First-principles data

## δ-WN (P-6m2), +2% biaxial strain in the (10-10) plane
SevenNet-0 (machine-learned potential) results
strain-induced change in total energy: 14.72 meV atom⁻¹
mean biaxial stress (tension positive): 11.06 GPa

## CsLiI2 (P4/nmm, #129), +3% [001] uniaxial strain, lateral dimensions fixed
r2SCAN results
strain-induced change in total energy: 2.571 meV atom⁻¹
σ (uniaxial, tension positive): 0.615 GPa